Simulation summary

MnFeCo3PtNi2 [P2/m], +2.4% biaxial strain in the (001) plane by HSE12 → net magnetization 1.91 μB/atom
CO2 [P42/mnm, #136] by TPSS (remark: doubtful) → direction-averaged hole mass mh (harmonic mean) 3.153 m_0
Hf4Mo [R-3m, #166] by PET-OMat-S (machine-learned potential) → formation energy 0.03 eV atom⁻¹
YCl3 [Pmmn] by HSE06+BSE → lowest direct exciton binding energy 1.223 eV, E_opt (first bright exciton) 4.252 eV, onset of the high-absorption region (α ≥ 10/μm) 4.129 eV, R at 589 nm 9.798 %, n at 589 nm 1.911